- RbK5P2 [P3m1]: HSE volume 36.2 Å³/atom
- Na2GeN2 [I4/mmm]: GGA-PBEsol volume 16.2 Å³/atom
- NiPtAg2O4 [P2/m], +3% uniaxial strain along [010]: HSE volume 13.1 Å³/atom
- CdGaSbSe [R3m], -1% biaxial strain parallel to (0001): HSE volume 28.5 Å³/atom